Computed values

Calculations on V$_2$S in P4/nmm with r²SCAN+rVV10 yield a V/N of 14 Å3/atom.